Calculated properties

1. WMoN$_{2}$ (P6$_{3}$/mmc): PET-OMat-S (machine-learned potential) energy relative to the P3m1 order with 12% unlike pairs -45.21 meV/atom
2. In₄TeSeS₂ (P3m1, no. 156), ordered P3m1 structure with 25% unlike-atom pairs: PET-OMat-S+D3(BJ) (machine-learned potential) energy relative to the P3m1 order with 12% unlike pairs 1.616 meV/atom